DFT results

GGA-PBEsol gives LaYTa2O8 [C2] an E_f of -3.3 eV per atom.
PET-OMAD-S (machine-learned potential) predicts that Cd3MgS3Te [P3m1] has a mean atomic volume of 26 A^3/atom.
HSE12s gives Cs3KH4O4 [P1] a computed min. direct gap of 5.540 eV.
BEEF-vdW predicts that In2Bi2Se5 [P-3m1] (remark: without LO-TO splitting) has a maximum zone-center phonon frequency (no LO-TO splitting) of 161 cm⁻¹.
r²SCAN predicts that MgCd4S2Se3 [Imm2] has a longest Cd bond length in the first coordination shell of 2.646 Å.
HSE06 gives Cs2K3NaH4Cl2 [C2] a computed min. direct gap of 3.432 eV.
GGA-PBEsol gives CsHSe [P21/m] a highest phonon frequency at q = 0 for the cell used in the calculation of 2289 cm⁻¹.
As measured, unstrained AlN (zinc blende, F-43m) has a band gap of 5.34 eV (indirect). HSE06 gives aluminum nitride (AlN) [F-43m] (+2.25% shear strain between [110] and [001]) a computed band gap of 4.5 eV.
r²SCAN predicts that SrCaF4 [P4/mmm] has a mean atomic volume of 15 A^3/atom.
GGA-PBEsol predicts that CaNi2PdZn2 [P-3m1] (remark: without LO-TO splitting) has a maximum zone-center phonon frequency (no LO-TO splitting) of 251 cm⁻¹.
PET-MAD-S 1.6 (machine-learned potential) predicts that Rh2CdIn3 [Fmmm] has an E_f of -0.4 eV per atom.
r²SCAN predicts that SrZrP2O8 [C2/m] (remark: without LO-TO splitting) has a maximum zone-center phonon frequency (no LO-TO splitting) of 1205 cm⁻¹.
LDA gives Ca2Co2BSi [Immm] (-2% biaxial strain in the (100) plane) (remark: doubtful) a strain energy of 6.548 meV per atom.
PBEsol+D3 predicts that MgHgTe2 [P-4m2] (remark: doubtful: it includes the strain energy of another functional's geometry) has an excess enthalpy over a mechanical mixture of F-43m HgTe and F-43m MgTe of 14.60 meV per atom.
HSEsol gives Ti2FeIr2NiAl2 [P-4m2] a mean atomic volume of 13 A^3/atom.
GGA-PBEsol gives Sn2Ge3 [R-3m] (remark: doubtful) a κ_L,c(300 K) of 4.159 W m⁻¹ K⁻¹.
HISS gives VPt2S5Se [P3m1] a highest spin moment of any atom of 1.808 Bohr magnetons.
GGA-PBEsol gives GdSeF [P4/nmm] a bulk modulus K of 98 GPa.
LDA predicts that MgZr2Sn [I4/mmm] has a computed band gap of 0.0 eV.
r2SCAN+D3(BJ) gives Ba4Nb2O9 [P63/m] a computed min. direct gap of 4.134 eV.
GGA-PBEsol predicts that Zn6SeTe5 [Pmm2] has a polycrystalline transverse sound velocity of 2.085 km s⁻¹ and a Debye temperature from elastic constants of 231.2 K.
HSE06 predicts that ZrSe [P63mc] (remark: doubtful: it includes the strain energy of another functional's geometry) has an E_f of -1.0 eV per atom.
GFN1-xTB (tight binding) gives InGa4P5 [R3m] a mean atomic volume of 23 A^3/atom.
GGA-PBEsol gives ZrCo2P2 [P-3m1] (remark: without LO-TO splitting) a maximum zone-center phonon frequency (no LO-TO splitting) of 418 cm⁻¹.